Calculated properties

RPBE//rev-vdW-DF2 gives Si$_{2}$H$_{6}$* dissociation into SiH$_{3}$SiH$_{2}$* and H* on Si-terminated Mo$_{3}$Si(110) with 5.9 preadsorbed I atoms per nm² (slab cell with a surface area of 1.35 nm²) (remark: not checked against measurements; it may split as it lands) a ΔE$_{r}$ (each adsorbed species calculated separately) of 0.89 eV.